DFT results

| Formula | Symmetry | Case | Theory | Remark | Calculated band gap [eV] |
|---|---|---|---|---|---|
| MgPdZn | Amm2 | - | DFT-HSE06 | - | 0.0 |
| trigonal HfPt₃S₈ | P3̄m1, No. 164 | +3% biaxial strain in the (0001) plane, other dimensions held | GLLB-SC | - | 1.0 |
| orthorhombic Ti₂NbGe₆ | C222, No. 21 | - | r2SCAN+SOC | - | 0.0 |
| YHf2 | R-3m | - | HISS+SOC | - | 0.0 |
| orthorhombic Ag₂HgGeSe₂Te₂ | Fmm2, No. 42 | +3% uniaxial strain along [100] | DFT-PBEsol | - | 0.0 |
| HfZr2TiO8 | Pm | +3% biaxial strain in the (001) plane | GW (G0W0 from PBE) | - | 5.5 |
| monoclinic Cs₂SiS₃ | C2/m, No. 12 | -0.75% uniaxial strain along [010] | SCAN0 | - | 5.0 |
| monoclinic RhInO₄ | P2₁/c, No. 14 | - | DFT-HSE06 | doubtful: a missing or small moment may come from starting with too little spin, or none | 0.5 |